We ran MACE-MPA-0 (machine-learned potential) on ordered In0.5Al0.5N (space group P3m1) (same cell size and shape as ScAlN2) and found that its polycrystalline shear modulus in the Voigt-Reuss-Hill approximation is 53.73 GPa, its Hill Young's modulus EH is 146.9 GPa, its elastic modulus C11 is 262.7 GPa, its elastic modulus C12 is 139.1 GPa, its elastic modulus C13 is 137.2 GPa and its elastic modulus C33 is 316.8 GPa.
We ran WC on ordered W0.5Mo0.5Te2 (space group P-6m2) and found that its calculated bandgap is 0.7 eV.
We ran PW91 on ordered Cd0.5Zn0.5S (space group P-4m2) and found that its atomic volume is 23 A^3/atom.
When Cd3MgZn2O6 (space group P31m) is calculated with DFT-PBEsol, the calculated direct gap Eg,dir is 0.283 eV.